crystal  space group  case  functional  remark  result
monoclinic HfTi₂SnS₈  C2/m  As-for-S substitution (AsS) (next to 1 Hf and 2 Ti), substitution level 1/32  r2SCAN+rVV10  -  density of states within about 0.4 eV of the Fermi level 0.210 states/eV per atom
CdZnS2  Cm  neutral Cd vacancy (site 2 of 2), 32-atom cell  r2SCAN  -  mean outward shift of the defect site's first shell of neighbours -0.099 Å; largest shift of a host atom 0.142 Å
rhombohedral MgCd₃Te₃Se  R3m  -  r2SCAN  -  hole mass (harmonic mean over directions) 0.285 m_e; shear modulus (Hill average) 14.30 GPa; Young's modulus (Hill average) 38.55 GPa; energy of mixing from MgCd3Te4 and MgCd3Se4 in the P-43m structure 10.97 meV/atom; Poisson's ratio (Hill average) 0.348; longitudinal speed of sound in a polycrystal 3.445 km/s
Y4InSnC2  P-6m2  -  PBEsol  -  lowest optical phonon at the zone centre (negative if imaginary) 44.26 cm⁻¹
LuIn8As9  R3m  far pair  HSE06  -  lattice constant a 13.02 Å; lattice constant c 21.28 Å; shortest distance between the two Lu atoms 7.019 Å
trigonal InAl₂PAs₂  P3m1  -  PBEsol  -  lattice constant a 4.044 Å; lattice constant c 20.03 Å
tetragonal PdAg₄Zn₅  P4/mmm  -  mBEEF  -  density of states within about 0.2 eV of the Fermi level 0.289 states/eV per atom
monoclinic Ga₂SSeTe  Cm  -  PBEsol  -  mean electron mass 0.15 m_e
Fe4Ge  I4/m  (110) surface, 13.1 Å film  r2SCAN  doubtful: it includes the strain energy of another functional's geometry  surface energy 2.74 J/m2
tetragonal FeNiZn₂  P4mm  neutral Fe-site vacancy (VFe), 32-site supercell  PBEsol  -  mean outward shift of the defect site's first shell of neighbours -0.028 Å; largest shift of a host atom 0.071 Å
rhombohedral NaAg₃ZrSe₃S  R3m  -  r2SCAN  -  volume 27.2 Å³/atom
tetragonal Ba₂SeTe(110)  P4/mmm  t_film = 16.9 Å  HISS+SOC  -  computed band gap 2.52 eV
V₂CdBr₆  -  freestanding sheet  HSE06+SOC  -  electron affinity 3.02 eV
monoclinic TaPd₃(001)  P2₁/m  t_film = 9.0 Å  HSE06  -  density of states within about 0.2 eV of the Fermi level 0.561 states/eV per atom
tetragonal Hf₆FeNi(100)  I4/mmm  t_film = 6.7 Å  PBEsol  -  density of states within about 0.2 eV of the Fermi level 1.118 states/eV per atom
hexagonal TiS  P6̄m2  Al-for-Ti substitution (AlTi), substitution level 1/18  r2SCAN+SOC  -  substitution energy 2.91 eV
hexagonal Li₂S(112̄0)  P6₃/mmc  t_film = 5.8 Å  LDA  -  ionization energy 5.21 eV
BiB2O4F  P32  Ge substituting for B (next to 1 F and 3 O), 1 in 6  PBEsol  doubtful: the cell isn't fully relaxed  substitution energy 4.40 eV
CsRb4F5  C2/m  -  MACE-MPA-0 (machine-learned potential)  -  volume 24.4 Å³/atom
Sn₂Se₃S  -  freestanding sheet  LDA (VWN)  doubtful: it includes the strain energy of another functional's geometry  energy of mixing from SnS2 and SnSe2 as such sheets 4.325 meV/atom
Pb2Ti3O8  C2/m  (110) surface, 5.3 Å film  PBEsol  -  surface energy 0.64 J/m2
tetragonal DyNiSb₂  P4/nmm  -  r2SCAN  -  volume 22.5 Å³/atom
hexagonal CaLaPt₄In₂  P6̄m2  Fe-for-Pt substitution (FePt) (next to 3 Ca, 3 In, 1 La and 4 Pt), substitution level 1/16  PBEsol  -  density of states within about 0.4 eV of the Fermi level 0.514 states/eV per atom; spin polarisation near the Fermi level -15.71 %; largest spin moment on one atom 2.601 μB
monoclinic InAlPSb  Cm  neutral P-site vacancy (VP) (site 2 of 4), 32-site supercell  SCAN  doubtful: the moment doesn't fit the electron count, so bands are partly filled on this k-mesh  net spin moment of the cell 0.778 μB; largest spin moment on one atom 0.083 μB